Relaxed structures from a DFT study of K on B's site in Al7BN8 (Cm)

They can include metastable forms and reference structures, such as a clean host or a free molecule. Learned potentials proposed many of the starting structures, and made any amorphous part.

A periodic cell (Al105B14KN120, charge -2), relaxed in r2SCAN:
240
Lattice="9.7746 -9.1373 5.2844 -9.7746 -9.1373 -5.2844 4.8652 -9.1373 -10.5552" pbc="T T T"
Al -4.896 -18.275 -15.808
N -1.607 -20.352 -13.455
N -1.606 -16.197 -13.456
Al -4.972 -16.669 -13.169
Al 0.027 -22.845 -13.122
Al 0.026 -13.705 -13.122
K -2.412 -18.275 -12.373
N 0.874 -21.358 -12.265
N 0.511 -18.275 -12.278
N -4.239 -15.226 -12.277
N 0.875 -15.192 -12.265
Al -2.388 -15.078 -12.289
N 3.007 -21.33 -10.666
N 3.007 -15.22 -10.666
N -1.922 -12.169 -10.66
Al -4.91 -15.237 -10.561
Al -0.029 -12.185 -10.558
N 3.124 -24.356 -10.544
Al 0.12 -21.313 -10.535
Al 4.891 -21.331 -10.54
N 3.106 -18.275 -10.54
N -1.769 -15.239 -10.536
Al 0.121 -15.236 -10.535
Al 4.891 -15.218 -10.539
N 3.124 -12.193 -10.544
Al 0.014 -18.275 -10.439
N -1.741 -18.275 -10.006
N 0.578 -10.686 -9.651
Al 2.445 -10.714 -9.663
N 5.498 -25.9 -9.624
Al 2.484 -22.867 -9.644
N 5.508 -22.828 -9.623
N 0.666 -19.815 -9.612
Al 2.515 -19.781 -9.636
N 5.481 -19.817 -9.624
Al 2.515 -16.768 -9.636
N -4.303 -16.73 -9.631
N 0.666 -16.735 -9.612
N 5.481 -16.732 -9.625
N -4.281 -13.736 -9.643
Al -2.399 -13.733 -9.639
N 0.599 -13.678 -9.635
Al 2.484 -13.682 -9.644
N 5.508 -13.721 -9.622
N 5.498 -10.649 -9.624
Al -2.408 -16.686 -9.517
Al 4.943 -22.84 -7.85
Al 0.052 -19.819 -7.857
Al 0.052 -16.731 -7.857
Al -4.815 -13.694 -7.861
Al 0.052 -13.726 -7.856
Al -4.812 -10.668 -7.861
Al 4.803 -10.744 -7.884
N 3.024 -22.932 -7.805
N 7.892 -22.559 -7.756
N 7.912 -19.883 -7.79
Al 4.942 -19.778 -7.843
Al 9.826 -19.804 -7.845
N 3.035 -19.664 -7.789
N 3.035 -16.886 -7.789
Al 4.943 -16.772 -7.843
N 7.912 -16.667 -7.79
Al 9.826 -16.746 -7.845
N 7.892 -13.991 -7.755
N -1.856 -13.821 -7.794
Al 4.943 -13.71 -7.85
N 3.024 -13.617 -7.805
N 2.924 -10.91 -7.838
N -6.73 -10.775 -7.821
Al 0.111 -10.637 -7.847
N -1.826 -10.529 -7.794
N 2.924 -7.364 -7.838
N -1.867 -16.541 -7.694
N 0.648 -21.32 -6.977
Al 2.487 -21.306 -6.976
N 5.683 -21.3 -7.006
B 7.336 -21.284 -7.006
N 10.419 -21.318 -6.99
N 0.8 -18.275 -7.016
B 2.445 -18.275 -7.003
N 5.532 -18.275 -6.978
Al 7.368 -18.275 -6.965
N 10.586 -18.275 -7.002
N 5.683 -15.25 -7.006
B 7.336 -15.266 -7.007
N -4.082 -15.222 -6.998
B -2.431 -15.232 -6.959
N 0.648 -15.229 -6.977
Al 2.487 -15.244 -6.976
N 10.419 -15.231 -6.989
Al 7.386 -12.334 -7.004
B -7.303 -12.216 -7.027
N -4.222 -12.182 -7.006
Al -2.38 -12.175 -6.981
N 0.786 -12.209 -7.007
B 2.404 -12.197 -7.034
N 5.535 -12.187 -6.992
N -4.049 -9.137 -7.028
B -2.399 -9.137 -7.005
N 0.756 -9.137 -7.004
Al 2.703 -9.137 -6.973
N 4.872 -9.138 -7.032
N -6.783 -12.23 -5.537
N 2.97 -18.274 -5.403
N 12.743 -18.274 -5.37
N -1.919 -15.208 -5.352
N 7.853 -15.243 -5.376
N 2.961 -12.181 -5.395
N -1.829 -9.137 -5.433
N 2.961 -6.092 -5.395
N 3.132 -21.313 -5.253
Al 0.117 -18.275 -5.255
Al 4.874 -18.274 -5.264
Al 9.873 -18.275 -5.252
Al -0.018 -15.227 -5.264
N 3.132 -15.236 -5.253
Al 9.746 -15.227 -5.274
Al -4.884 -12.165 -5.278
N -1.744 -12.198 -5.258
Al 0.119 -12.201 -5.253
Al 4.864 -12.175 -5.276
N 8.005 -12.173 -5.252
Al -4.719 -9.138 -5.26
Al 0.071 -9.137 -5.298
Al 0.119 -6.073 -5.253
Al 5.011 -21.317 -5.25
N 8.003 -18.275 -5.244
Al 5.011 -15.232 -5.25
N -6.622 -9.138 -5.233
Al 4.845 -9.137 -5.196
N 2.989 -9.137 -5.13
Al -7.248 -10.74 -4.466
Al -7.248 -7.535 -4.466
N 0.606 -19.819 -4.354
Al 2.49 -19.824 -4.366
N 5.5 -19.771 -4.352
Al -2.393 -16.781 -4.357
N 5.501 -16.778 -4.352
N 0.606 -16.731 -4.354
Al 2.49 -16.725 -4.366
N 10.353 -16.726 -4.367
Al 12.219 -16.698 -4.378
N 0.618 -13.738 -4.353
Al 2.495 -13.735 -4.38
N 5.493 -13.676 -4.359
Al 7.375 -13.679 -4.355
N 10.374 -13.734 -4.351
N -4.166 -10.674 -4.419
Al -2.319 -10.674 -4.396
N -4.165 -7.601 -4.419
Al -2.319 -7.601 -4.396
N 0.618 -4.536 -4.353
Al 2.495 -4.539 -4.38
Al 7.385 -19.763 -4.345
Al 7.385 -16.787 -4.345
N -4.295 -13.672 -4.345
Al -2.408 -13.656 -4.347
N 0.571 -10.659 -4.334
Al 2.442 -10.655 -4.322
N 5.471 -10.682 -4.346
N 0.572 -7.615 -4.334
Al 2.442 -7.618 -4.322
Al 7.366 -10.726 -4.233
Al -4.732 -10.758 -2.653
Al -4.731 -7.517 -2.653
Al 0.078 -16.766 -2.572
Al 9.886 -16.774 -2.562
Al 4.963 -16.743 -2.577
N 3.041 -13.809 -2.553
Al 0.079 -13.693 -2.581
Al 4.959 -13.717 -2.577
Al 9.826 -13.686 -2.572
Al 0.052 -10.668 -2.556
Al 4.943 -10.652 -2.561
Al 0.052 -7.606 -2.556
Al 4.943 -7.622 -2.562
Al 0.079 -4.581 -2.581
N 3.041 -4.465 -2.552
N -1.841 -16.881 -2.513
N 7.949 -16.883 -2.51
N 3.044 -16.637 -2.537
N -1.828 -13.581 -2.519
N 7.918 -13.59 -2.51
N -1.859 -10.772 -2.512
N 3.03 -10.54 -2.49
N 3.03 -7.733 -2.49
N -1.859 -7.503 -2.512
N -1.828 -4.693 -2.519
N 7.907 -10.871 -2.409
B 12.178 -15.215 -1.75
N 0.666 -18.275 -1.696
Al 2.513 -18.274 -1.695
Al -2.381 -15.223 -1.71
N 0.821 -15.224 -1.75
B 2.472 -15.196 -1.743
N 5.553 -15.229 -1.722
Al 7.395 -15.236 -1.697
N 10.56 -15.203 -1.722
B -2.41 -12.209 -1.695
N 0.663 -12.184 -1.708
Al 2.504 -12.188 -1.691
N 5.693 -12.19 -1.714
B 7.343 -12.18 -1.675
Al -2.456 -9.137 -1.699
N 0.825 -9.137 -1.726
B 2.456 -9.137 -1.701
N 5.547 -9.137 -1.71
Al 7.392 -9.137 -1.707
B -2.409 -6.066 -1.695
N 0.663 -6.09 -1.707
Al 2.504 -6.086 -1.691
Al -2.381 -3.052 -1.71
N 0.821 -3.051 -1.749
N 2.991 -15.182 -0.252
N 7.856 -12.203 -0.067
N 2.987 -9.137 -0.108
Al 0.137 -15.221 0.015
Al 4.89 -15.248 0.006
N 8.031 -15.214 0.026
N 3.131 -12.182 0.039
Al 5.007 -12.19 0.037
Al 9.756 -12.185 0.02
Al 0.122 -9.137 0.022
Al 4.887 -9.137 0.008
N 8.015 -9.137 0.036
N 3.131 -6.093 0.04
Al 5.007 -6.086 0.037
Al 0.137 -3.053 0.015
Al 7.366 -13.756 0.937
Al 2.529 -13.694 0.932
N 5.479 -13.74 0.939
Al 2.5 -10.686 0.926
N 5.5 -10.636 0.931
Al 7.382 -10.631 0.928
Al 2.5 -7.589 0.926
N 5.499 -7.639 0.931
Al 2.529 -4.58 0.933
Al 9.853 -10.647 2.713
N 7.933 -10.531 2.772
B 7.35 -9.137 3.575

A periodic cell (Al105B14KN120, charge +2, atomic moments summing to 1.4 μB), relaxed in r2SCAN with forces of up to 0.19 eV/Å left:
240
Lattice="9.7746 -9.1373 5.2844 -9.7746 -9.1373 -5.2844 4.8652 -9.1373 -10.5552" pbc="T T T"
N -1.656 -16.437 -13.375
K -1.993 -19.056 -13.076
Al -4.85 -16.746 -13.13
Al 0.028 -13.7 -13.13
N 0.778 -18.247 -12.37
N -4.234 -15.234 -12.272
Al -2.385 -15.191 -12.292
N 0.864 -15.194 -12.279
N 0.913 -21.458 -12.209
N -1.409 -18.192 -10.93
N 2.988 -21.43 -10.657
N 3.002 -15.206 -10.672
N -1.925 -12.167 -10.682
Al 0.388 -18.258 -10.588
Al -4.928 -15.211 -10.576
Al -0.036 -12.188 -10.569
N 3.12 -24.396 -10.516
Al 0.107 -21.324 -10.49
N 3.099 -18.27 -10.536
N -1.783 -15.246 -10.519
Al 0.103 -15.244 -10.546
N 3.082 -12.194 -10.542
N -2.236 -18.289 -9.971
Al -2.398 -13.709 -9.664
Al 2.441 -13.686 -9.657
N 0.576 -10.693 -9.656
Al 2.434 -10.711 -9.653
N 5.49 -10.675 -9.667
N 5.499 -25.918 -9.639
Al 2.48 -22.951 -9.563
N 5.503 -22.838 -9.632
N 0.66 -19.803 -9.627
Al 2.541 -19.806 -9.631
N 5.445 -19.833 -9.639
N -4.386 -16.687 -9.597
N 0.674 -16.741 -9.608
Al 2.543 -16.737 -9.613
N 5.475 -16.725 -9.629
N -4.28 -13.726 -9.645
N 0.573 -13.688 -9.645
N 5.496 -13.73 -9.633
Al -2.545 -16.524 -9.437
Al 9.808 -19.814 -7.856
Al 0.06 -16.733 -7.851
N 7.968 -13.89 -7.854
Al -4.795 -13.69 -7.868
Al 0.045 -13.728 -7.866
Al 4.879 -13.728 -7.894
Al -4.79 -10.658 -7.87
Al 4.846 -10.705 -7.875
Al 0.081 -10.639 -7.87
N 3.042 -22.956 -7.777
Al 4.964 -22.859 -7.848
N 7.892 -22.631 -7.765
N 7.899 -19.9 -7.81
Al 0.072 -19.81 -7.844
Al 4.948 -19.792 -7.845
N 3.037 -19.672 -7.797
N 3.043 -16.876 -7.78
Al 4.945 -16.774 -7.849
Al 9.827 -16.769 -7.847
N 7.9 -16.638 -7.784
N -1.863 -13.833 -7.804
N 3.002 -13.608 -7.824
N 2.967 -10.867 -7.829
N -6.724 -10.758 -7.798
N -1.838 -10.524 -7.82
N 2.999 -7.435 -7.803
N -1.864 -16.567 -7.695
B -7.285 -12.285 -7.086
N 0.659 -21.317 -6.982
Al 2.501 -21.316 -6.969
N 5.69 -21.312 -7.013
B 7.325 -21.32 -7.012
N 10.403 -21.316 -6.997
N 0.807 -18.272 -7.016
B 2.452 -18.272 -6.997
N 5.532 -18.274 -6.993
Al 7.364 -18.296 -6.976
N 10.585 -18.289 -7.013
B 7.327 -15.358 -7.001
N 10.426 -15.261 -6.987
N -4.081 -15.222 -6.997
N 0.64 -15.227 -6.981
Al 2.473 -15.231 -6.984
N 5.71 -15.226 -7.017
N -4.214 -12.174 -7.007
Al -2.373 -12.183 -7.015
N 0.798 -12.198 -7.036
B 2.389 -12.181 -7.041
N 5.519 -12.213 -7.006
N 5.284 -9.186 -7.026
N -4.054 -9.124 -7.038
B -2.394 -9.095 -7.049
N 0.724 -9.137 -7.033
Al 2.599 -9.139 -6.981
B -2.434 -15.222 -6.947
Al 7.182 -12.772 -6.708
N -6.721 -12.278 -5.485
N -1.828 -9.064 -5.535
N 2.974 -18.268 -5.411
N 12.732 -18.291 -5.371
N -1.919 -15.215 -5.351
N 7.861 -15.219 -5.417
N 2.924 -12.189 -5.41
N 2.957 -6.083 -5.404
Al 5.016 -21.312 -5.256
Al 0.119 -18.274 -5.255
Al 4.876 -18.272 -5.277
N 8.014 -18.268 -5.265
Al 9.886 -18.282 -5.259
Al 14.608 -18.247 -5.252
Al -0.023 -15.233 -5.269
N 3.131 -15.207 -5.271
Al 4.999 -15.229 -5.254
Al 9.769 -15.245 -5.269
Al -4.83 -12.18 -5.28
N -1.727 -12.199 -5.284
Al 0.146 -12.191 -5.277
Al 4.788 -12.188 -5.269
N -6.614 -9.13 -5.311
Al -4.709 -9.14 -5.266
Al 0.073 -9.107 -5.325
Al 0.138 -6.066 -5.262
N 3.138 -21.306 -5.247
N 7.993 -12.183 -5.219
Al -7.519 -10.693 -5.199
N 3.07 -9.138 -5.2
Al 4.954 -9.139 -5.239
Al -2.247 -10.593 -4.589
Al -7.257 -7.551 -4.452
N 0.615 -19.814 -4.351
Al 2.495 -19.818 -4.372
N 5.498 -19.762 -4.362
Al 7.382 -19.759 -4.369
Al -2.395 -16.79 -4.355
N 5.506 -16.768 -4.376
Al 7.381 -16.792 -4.372
N 0.614 -16.729 -4.357
Al 2.493 -16.704 -4.405
N 10.37 -16.734 -4.365
Al -2.376 -13.657 -4.354
Al 2.459 -13.733 -4.377
N 5.515 -13.672 -4.372
N -4.178 -10.697 -4.378
N 0.592 -10.633 -4.387
Al 2.462 -10.626 -4.352
N -4.168 -7.597 -4.431
Al -2.313 -7.561 -4.412
N 0.614 -7.613 -4.366
Al 2.491 -7.632 -4.357
N 0.62 -4.523 -4.352
Al 2.493 -4.533 -4.393
Al 12.243 -16.738 -4.334
N -4.249 -13.675 -4.347
N 0.578 -13.736 -4.346
Al 7.391 -13.743 -4.258
N 10.365 -13.745 -4.337
N 5.378 -10.736 -4.306
Al 7.211 -10.883 -4.124
N -1.843 -10.416 -2.764
Al -4.726 -7.538 -2.662
N 7.938 -16.856 -2.555
Al 0.095 -16.767 -2.577
Al 9.866 -16.766 -2.578
Al 4.986 -16.721 -2.595
N 3.068 -16.57 -2.589
Al -4.788 -13.764 -2.599
N 3.021 -13.787 -2.55
Al 0.088 -13.697 -2.564
Al 4.946 -13.697 -2.574
Al -3.733 -10.726 -2.596
Al 0.028 -10.615 -2.623
Al 0.12 -7.548 -2.595
N -1.777 -7.329 -2.554
Al 0.072 -4.564 -2.588
N 3.048 -4.444 -2.55
N -1.823 -16.919 -2.516
Al 9.847 -13.699 -2.545
N 7.941 -13.592 -2.486
Al 4.878 -10.645 -2.524
N 2.985 -10.512 -2.492
N 3.001 -7.734 -2.495
Al 4.895 -7.621 -2.537
N -1.83 -4.64 -2.52
N -1.848 -13.64 -2.439
N 7.917 -10.845 -2.406
Al 2.555 -18.159 -1.81
Al -2.238 -8.904 -1.75
N 0.707 -18.284 -1.685
Al -2.377 -15.34 -1.674
N 0.822 -15.223 -1.742
B 2.47 -15.161 -1.741
N 5.557 -15.208 -1.735
Al 7.396 -15.234 -1.692
N 10.587 -15.225 -1.73
B 12.211 -15.245 -1.711
Al 2.46 -12.16 -1.701
N 5.694 -12.177 -1.707
N 0.607 -12.145 -1.74
N 0.795 -9.111 -1.736
B 2.424 -9.129 -1.712
N 5.527 -9.134 -1.704
Al 7.369 -9.131 -1.674
Al 2.513 -6.084 -1.694
B -2.396 -6.011 -1.727
N 0.686 -6.048 -1.706
Al -2.407 -3.031 -1.715
N 0.852 -3.035 -1.718
B 7.335 -12.159 -1.623
B -2.479 -12.678 -1.443
N 2.995 -15.19 -0.233
N 7.858 -12.182 -0.077
N 2.963 -9.137 -0.105
Al 0.138 -15.237 0.027
Al 4.897 -15.239 -0.01
N 8.046 -15.186 0.016
Al 0.036 -12.217 0
N 3.11 -12.18 0.021
Al 4.989 -12.191 0.042
Al 9.762 -12.175 0.017
Al 0.135 -9.137 0.022
Al 4.868 -9.143 0.018
N 8.017 -9.139 0.044
Al 0.016 -6.088 -0.004
N 3.147 -6.097 0.033
Al 5.024 -6.091 0.038
Al 0.052 -3.1 0.014
Al 2.523 -13.69 0.926
N 5.483 -13.741 0.931
Al 7.368 -13.734 0.932
Al 2.48 -10.694 0.917
N 5.493 -10.638 0.928
Al 7.372 -10.625 0.935
Al 2.492 -7.587 0.91
N 5.495 -7.644 0.936
Al 2.502 -4.608 0.892
Al 9.856 -10.64 2.703
N 7.939 -10.526 2.779
B 7.348 -9.165 3.558

A periodic cell (Al105B14KN120, charge +4), relaxed in r2SCAN with forces of up to 0.15 eV/Å left:
240
Lattice="9.7746 -9.1373 5.2844 -9.7746 -9.1373 -5.2844 4.8652 -9.1373 -10.5552" pbc="T T T"
N -1.305 -17.199 -13.498
Al -4.9 -16.734 -13.136
Al 0.037 -13.639 -13.143
N -1.867 -16.387 -12.952
K -2.05 -19.371 -12.592
N -4.288 -15.203 -12.277
N 0.878 -21.486 -12.203
N 0.734 -18.29 -12.217
N 0.862 -15.088 -12.217
Al -2.551 -14.814 -12.061
N 2.971 -21.422 -10.66
N 2.973 -15.156 -10.67
N -1.947 -12.185 -10.687
Al -0.052 -12.177 -10.555
N 3.081 -24.393 -10.516
Al 0.085 -21.341 -10.483
Al 0.016 -18.27 -10.458
N 3.168 -18.281 -10.47
Al -4.95 -15.244 -10.536
N -1.78 -15.212 -10.488
Al 0.089 -15.218 -10.487
N 3.076 -12.171 -10.524
N -1.789 -18.29 -10.263
N 5.477 -25.902 -9.653
N 5.483 -10.666 -9.656
Al 2.44 -22.936 -9.575
N 5.479 -22.831 -9.633
N 0.64 -19.819 -9.62
Al 2.493 -19.794 -9.618
N 5.468 -19.846 -9.628
Al 2.498 -16.763 -9.618
N -4.31 -16.729 -9.64
Al -2.424 -16.737 -9.574
N 0.646 -16.736 -9.617
N 5.474 -16.713 -9.629
N -4.292 -13.737 -9.641
Al -2.415 -13.711 -9.566
N 0.565 -13.663 -9.62
N 5.474 -13.732 -9.645
Al 2.428 -13.637 -9.603
N 0.556 -10.685 -9.65
Al 2.413 -10.695 -9.634
Al 4.889 -22.828 -7.868
Al 4.926 -19.782 -7.851
Al 9.803 -19.794 -7.854
Al 4.926 -16.767 -7.856
Al 9.813 -16.77 -7.855
N 7.945 -13.957 -7.87
Al 9.826 -13.785 -7.869
Al -4.824 -13.704 -7.857
Al 4.861 -13.717 -7.9
Al -4.795 -10.678 -7.877
Al 4.837 -10.709 -7.87
Al 0.059 -10.647 -7.866
N 3.002 -22.958 -7.783
N 7.913 -22.634 -7.823
N 7.885 -19.912 -7.794
Al 0.047 -19.817 -7.845
N 3.023 -19.679 -7.791
N 3.027 -16.866 -7.791
Al 0.039 -16.734 -7.848
N 7.889 -16.66 -7.797
N -1.861 -13.829 -7.774
Al 0.042 -13.722 -7.836
N 2.991 -13.594 -7.799
N 2.962 -10.858 -7.817
N -6.727 -10.807 -7.838
N -1.861 -10.539 -7.828
N 2.977 -7.433 -7.809
N -1.879 -16.577 -7.736
B 7.326 -15.366 -7.054
B -7.309 -12.289 -7.087
N 5.303 -9.162 -7.066
B -2.408 -9.136 -7.066
N 0.639 -21.32 -6.971
Al 2.472 -21.314 -6.972
N 5.686 -21.315 -7.018
N 10.396 -21.29 -6.982
B 7.303 -21.24 -7.004
N 0.799 -18.274 -7.019
B 2.43 -18.278 -6.997
N 5.516 -18.27 -6.999
Al 7.344 -18.289 -6.975
N 10.572 -18.282 -7.011
B -2.452 -15.258 -6.972
N 10.404 -15.272 -6.983
N -4.09 -15.233 -7.011
N 0.633 -15.23 -6.975
Al 2.464 -15.235 -6.978
N 5.705 -15.213 -7.026
N -4.231 -12.185 -6.998
Al -2.39 -12.19 -6.996
N 0.792 -12.191 -7.017
B 2.392 -12.177 -7.016
N 5.533 -12.22 -7.011
N -4.066 -9.136 -7.03
N 0.701 -9.14 -7.042
Al 2.563 -9.14 -6.983
Al 7.118 -12.977 -6.625
N -1.846 -9.133 -5.552
N -6.74 -12.277 -5.481
N 2.964 -18.273 -5.413
N 12.707 -18.282 -5.363
N -1.929 -15.234 -5.359
N 7.835 -15.193 -5.412
N 2.942 -12.183 -5.399
N -6.606 -9.154 -5.374
N 2.936 -6.1 -5.391
N 3.126 -21.33 -5.259
Al 4.999 -21.321 -5.253
Al 0.107 -18.274 -5.26
Al 4.863 -18.274 -5.282
N 7.993 -18.267 -5.266
Al 9.863 -18.277 -5.261
Al 14.565 -18.275 -5.258
Al -0.036 -15.243 -5.267
N 3.131 -15.212 -5.267
Al 5 -15.226 -5.255
Al 9.74 -15.24 -5.27
Al -4.847 -12.193 -5.27
N -1.745 -12.219 -5.271
Al 0.129 -12.206 -5.267
Al 4.822 -12.156 -5.262
Al -4.697 -9.145 -5.256
Al 0.066 -9.143 -5.337
Al 4.954 -9.136 -5.271
Al 0.14 -6.07 -5.264
N 7.983 -12.207 -5.239
N 3.063 -9.141 -5.214
Al -7.49 -10.702 -5.072
Al -2.27 -10.639 -4.548
Al -2.239 -7.624 -4.527
Al 2.483 -19.837 -4.404
N 5.485 -19.769 -4.369
Al 7.363 -19.759 -4.374
Al -2.411 -16.796 -4.363
N 5.49 -16.772 -4.374
Al 7.365 -16.78 -4.376
N 0.61 -16.734 -4.35
Al 2.485 -16.707 -4.411
N 10.336 -16.732 -4.364
Al -2.396 -13.688 -4.354
Al 2.462 -13.734 -4.384
N 5.512 -13.666 -4.375
N 5.464 -10.686 -4.351
N 0.578 -10.648 -4.38
Al 2.457 -10.631 -4.357
Al 2.456 -7.653 -4.354
N -4.168 -7.581 -4.389
N 0.564 -7.636 -4.372
Al 2.47 -4.541 -4.387
N 0.608 -19.814 -4.35
Al 12.199 -16.732 -4.337
N 10.343 -13.755 -4.326
N -4.27 -13.689 -4.349
N 0.581 -13.746 -4.342
N -4.216 -10.694 -4.348
Al 7.347 -10.693 -4.256
N 0.589 -4.528 -4.343
Al 7.392 -13.694 -4.213
N -1.884 -10.568 -2.711
Al 0.079 -16.772 -2.581
Al 9.837 -16.77 -2.58
Al 4.982 -16.733 -2.596
N 3.054 -16.596 -2.567
Al 0.076 -13.705 -2.567
Al 4.949 -13.7 -2.579
Al -3.805 -10.754 -2.561
Al 0.029 -10.656 -2.619
Al 4.927 -10.642 -2.573
N -1.903 -7.595 -2.646
Al 0.035 -7.611 -2.606
Al 4.933 -7.635 -2.578
Al -3.853 -7.54 -2.57
Al 0.074 -4.574 -2.574
N -1.836 -16.92 -2.511
N 7.916 -16.867 -2.548
N 3.018 -13.815 -2.542
Al 9.837 -13.699 -2.536
N 7.935 -13.586 -2.455
N 3.006 -10.524 -2.513
N 3.007 -7.758 -2.515
N -1.852 -4.63 -2.46
N 3.016 -4.462 -2.544
N -1.856 -13.66 -2.443
N 7.901 -10.843 -2.437
Al 2.544 -18.259 -1.899
B 2.465 -15.147 -1.787
N 0.703 -18.281 -1.676
Al -2.407 -15.339 -1.681
B 12.184 -15.251 -1.718
N 0.83 -15.232 -1.722
N 5.549 -15.219 -1.728
Al 7.391 -15.229 -1.7
N 10.574 -15.234 -1.729
N 0.616 -12.167 -1.733
Al 2.47 -12.158 -1.712
N 5.686 -12.181 -1.722
B 7.328 -12.149 -1.658
N 0.772 -9.137 -1.746
B 2.439 -9.141 -1.738
N 5.527 -9.139 -1.711
Al 7.371 -9.134 -1.691
N 0.627 -6.104 -1.732
Al 2.478 -6.122 -1.715
Al -2.415 -2.966 -1.69
N 0.832 -3.045 -1.722
Al -2.186 -9.117 -1.635
B -2.489 -12.662 -1.462
B -2.466 -5.713 -1.525
N 3.029 -15.172 -0.185
N 7.845 -12.177 -0.07
N 2.95 -9.145 -0.119
Al 0.064 -15.2 0.021
Al 4.933 -15.218 -0.003
N 8.04 -15.188 0.017
Al 0.013 -12.199 -0.003
N 3.119 -12.184 0.012
Al 5 -12.178 0.024
Al 9.743 -12.17 0.021
Al 0.181 -9.144 0.04
Al 4.86 -9.141 -0.002
N 8.009 -9.139 0.037
Al 0.009 -6.092 -0.009
N 3.124 -6.106 0.007
Al 5.006 -6.103 0.02
Al 0.05 -3.093 0.012
Al 2.328 -16.748 0.354
Al 2.487 -13.66 0.9
N 5.496 -13.729 0.939
Al 7.377 -13.727 0.934
Al 2.486 -10.699 0.91
N 5.476 -10.633 0.931
Al 7.359 -10.616 0.925
Al 2.49 -7.592 0.899
N 5.478 -7.648 0.93
Al 2.485 -4.627 0.884
Al 9.847 -10.644 2.7
N 7.934 -10.508 2.775
B 7.335 -9.147 3.549
